Compound, System, Method, Remark, Result
Cl-terminated Si(111) with one Cl per top-layer Si atom, "etch step Cl(g) → Cl (on the site's own Si), with the surface's Si-Si and Si-Si (the named bond) parted, and Si-Cl formed (the first reaction of Cl• near the Si-Si back bond of (*Si)2SiCl2; once the site has reacted with 1 Cl2), 1.15 nm² slab cell", r2SCAN+rVV10, this method missed its lab check on barriers; an adsorbed atom starts beneath the surface; another bond may react more easily; includes the strain of a crowded layer; semilocal DFT tends to lower or remove radicals' barriers; without the halogen atom's spin-orbit coupling, transition state energy with respect to the separated reactants -0.11 eV
LaAlO3 in the amorphous state, "reaction Al-O + NH3 → Al-NH2 + H-O of one molecule with one Al-O bond, minimum over the sampled bonds of this type", rev-vdW-DF2 on r2SCAN+rVV10 geometries, "barely checked against measurements; a learned potential made the glass; probably about 0.2 eV too low, to judge by coupled cluster on molecules; the search is unsure in glasses with a metal", reaction barrier measured from the free molecule and the empty glass 0.19 eV
(101)-oriented α-cristobalite SiO2 with 4.9 single surface silanol groups per square nanometer, "etch step (*O)3Si(CH3) + Cl(g) → (*O)3Si(CH2•) + HCl(g) (Cl• taking H), A_cell = 1.63 nm²", RPBE//r2SCAN+rVV10, r2SCAN+rVV10 missed its lab check on barriers; semilocal DFT tends to lower or remove radicals' barriers; without the halogen atom's spin-orbit coupling, TS energy relative to isolated reactants -0.05 eV
GeSe in the amorphous state, "reaction Ge-Ge + H2S → Ge-SH + H-Ge of one molecule with one Ge-Ge bond, local geometry of one site picked for a low-lying saddle point: 2.59 Å bond from the attacked Ge (bound to 3 Se, 1 Ge) to the leaving Ge (bound to 2 Se, 2 Ge, angles to the bond 95°, 100° and 168°)", r2SCAN on r2SCAN+rVV10 geometries, "barely checked against measurements; a learned potential made the glass; other bonds change too; probably about 0.2 eV too low, to judge by coupled cluster on molecules; a higher saddle may lie on the way", reaction barrier measured from the free molecule and the empty glass 1.49 eV; E_act with respect to the molecule's most favorable state next to the bond 1.05 eV
organosilicate glass (SiCOH) with 25% of its bridges as Si-CH2-Si (Si32C16O48H32 model), "reaction Si-O + H2S → Si-SH + H-O of one molecule with one Si-O bond, attack at the Si of one SiO4 unit, 1.62 Å bond picked for low final-state energy, leaving O shared by 2 Si with a bridging angle of 131°", rev-vdW-DF2 on r2SCAN+rVV10 geometries, "barely checked against measurements; the glass is a bond-switching model; probably about 0.2 eV too low, to judge by coupled cluster on molecules", reaction barrier measured from the free molecule and the empty glass 2.31 eV; E_act with respect to the molecule's most favorable state next to the bond 2.72 eV
amorphous organosilicate dielectric (SiCOH) averaging 0.33 methyl groups per silicon atom (simulated as Si30C10O55H30), "reaction Si-CH3 + HBr → Si-Br + CH4 of one molecule with one Si-CH3 bond, scissile bond of 1.84 Å chosen to give a low-energy product, attacked Si center bearing 3 O and 1 C, departing C bearing 3 H and 1 Si, angled 111°, 111° and 111° from that bond", r2SCAN+rVV10, "barely checked against measurements; the glass is a bond-switching model; probably about 0.2 eV too low, to judge by coupled cluster on molecules", reaction barrier measured from the free molecule and the empty glass 1.60 eV; E_act with respect to the molecule's most favorable state next to the bond 2.05 eV
TiSi2O6 in the amorphous state, "reaction Si-O + NH3 → Si-NH2 + H-O of one molecule with one Si-O bond, one typical bond, r = 1.63 Å, θ(Si–O–Si) = 126°, nearest neighbors of attacked Si: 4 O, of leaving O: 2 Si", rev-vdW-DF2 on r2SCAN+rVV10 geometries, "barely checked against measurements; a learned potential made the glass; other bonds change too; probably about 0.2 eV too low, to judge by coupled cluster on molecules; the search is unsure in glasses with a metal; counted from a lower form of the glass", reaction barrier measured from the free molecule and the empty glass 1.68 eV
P-doped amorphous SiO2 (PSG) with eight Si atoms for every P atom (simulation cell Si32P4O74), "reaction Si-O + CH3OH → Si-OCH3 + H-O of one molecule with one Si-O bond, minimum over the sampled bonds of this type", r2SCAN on r2SCAN+rVV10 geometries, "barely checked against measurements; the glass is a bond-switching model; probably about 0.2 eV too low, to judge by coupled cluster on molecules", reaction barrier measured from the free molecule and the empty glass 0.60 eV
"(2×1) Ge(100) with H on every dimer atom, one each", "etch step (*Ge)2(*GeH)GeCl + Cl(g) → (*Ge)2GeCl2 + *GeH• (Cl• breaking the Ge-Ge dimer bond), 1.28 nm² slab cell", HSE06-D3(BJ)//r2SCAN+rVV10, this method missed its lab check on barriers; a barrierless path may exist; a lower path may exist; its electronic state is in doubt; semilocal DFT tends to lower or remove radicals' barriers; the etchant has already bound at the start; the saddle may be that of another motion; without the halogen atom's spin-orbit coupling, transition state energy with respect to the separated reactants -1.19 eV
La2Hf2O7 in the amorphous state, "reaction Hf-O + NH3 → Hf-NH2 + H-O of one molecule with one Hf-O bond, one reaction site chosen for a low transition state: 2.03 Å bond, attacked Hf 6-fold coordinated by O, leaving O linked to 1 Hf and 3 La, making angles of 87°, 95° and 96° with the bond", r2SCAN+rVV10, "barely checked against measurements; a learned potential made the glass; other bonds change too; probably about 0.2 eV too low, to judge by coupled cluster on molecules; the search is unsure in glasses with a metal; the attacked bond doesn't fully break; a higher saddle may lie on the way", reaction barrier measured from the free molecule and the empty glass 0.68 eV
borosilicate glass (BSG) with 4 B atoms per 15 Si atoms (Si30B8O72 cell), "reaction Si-O + H2 → Si-H + H-O of one molecule with one Si-O bond, one typical bond, r = 1.63 Å, θ(Si–O–Si) = 126°, nearest neighbors of attacked Si: 4 O, of leaving O: 2 Si", rev-vdW-DF2 on r2SCAN+rVV10 geometries, "barely checked against measurements; the glass is a bond-switching model; probably about 0.2 eV too low, to judge by coupled cluster on molecules", reaction barrier measured from the free molecule and the empty glass 2.54 eV; E_act with respect to the molecule's most favorable state next to the bond 2.59 eV
amorphous Hf2Si2O5N2, "reaction Si-O + NH3 → Si-NH2 + H-O of one molecule with one Si-O bond, at one 1.61 Å bond picked for a low product, with the attacked Si bonded to 3 O and 1 N, and the leaving O to 1 Si and 1 Hf at an angle of 97° to the bond", PBE0-D3(BJ) on r2SCAN+rVV10 geometries, "barely checked against measurements; a learned potential made the glass; probably about 0.2 eV too low, to judge by coupled cluster on molecules; the search is unsure in glasses with a metal; the highest of 2 saddles", reaction barrier measured from the free molecule and the empty glass 1.14 eV
MgSiO3 in the amorphous state, "reaction Si-O + H2 → Si-H + H-O of one molecule with one Si-O bond, typical-bond average, N = 3", r2SCAN on r2SCAN+rVV10 geometries, "barely checked against measurements; a learned potential made the glass; probably about 0.2 eV too low, to judge by coupled cluster on molecules; the search is unsure in glasses with a metal; at some sites a higher saddle may lie on the way", reaction barrier measured from the free molecule and the empty glass 2.62 eV
"a-SiOₓ (x = 1.5, Si44O66 model)", "reaction Si-O + NH3 → Si-NH2 + H-O of one molecule with one Si-O bond, for a representative 1.62 Å Si–O bond, attacked Si coordinated by 3 O and 1 Si, leaving O by 2 Si, Si–O–Si angle 150°", PBE0-D3(BJ) on r2SCAN+rVV10 geometries, "barely checked against measurements; the glass is a bond-switching model; probably about 0.2 eV too low, to judge by coupled cluster on molecules", reaction barrier measured from the free molecule and the empty glass 1.95 eV; E_act with respect to the molecule's most favorable state next to the bond 2.44 eV
amorphous HfAl2O5, "reaction Hf-O + NH3 → Hf-NH2 + H-O of one molecule with one Hf-O bond, at one 1.96 Å bond picked for a low product, with the attacked Hf bonded to 6 O, and the leaving O to 2 Hf at an angle of 139° to the bond", rev-vdW-DF2 on r2SCAN+rVV10 geometries, "barely checked against measurements; a learned potential made the glass; other bonds change too; probably about 0.2 eV too low, to judge by coupled cluster on molecules; the search is unsure in glasses with a metal; leaves out any barrier to the bond's final parting", reaction barrier measured from the free molecule and the empty glass 2.10 eV